r²SCAN run on Sr2Pd4CuSi3 [P-4m2] finished: volume = 18.5 Å³ per atom
r²SCAN run on Ca3Ru [Pnma] finished: states at the Fermi level per eV per atom of its element (Ca 3d) = 0.32, states at the Fermi level per eV per atom of its element (Ru 4d) = 0.64
r²SCAN run on La2Pd3Ag6 [P-62m] finished: states at the Fermi level per eV per atom of its element (La 5d) = 0.57, states at the Fermi level per eV per atom of its element (La 4f) = 0.089, states at the Fermi level per eV per atom of its element (Pd 4d) = 0.15, states at the Fermi level per eV per atom of its element (Ag 4d) = 0.039
r²SCAN run on Ca2LaSc [P4mm] finished: quadrupole coupling size (Sc) = 15.3 MHz, highest NQR line (Sc) = 3.28 MHz